First-principles data

We ran r2SCAN on HSE06 geometries on the Zr–O complex (Zr_La–O_i) in hexagonal La2O3 (charge 0, spin 1/2, about Cs symmetry, nucleus: La with 7 O at 2.33 to 2.91 Å, 5.29 Å from the atom with the most spin) (remark: this charge is never the stable one; the isotropic part lacks core polarization) and found that its A_iso(¹³⁹La) is -5.99 MHz and its lanthanum-139 axial hyperfine parameter b (with A∥ = a + 2b) is 0.44 MHz.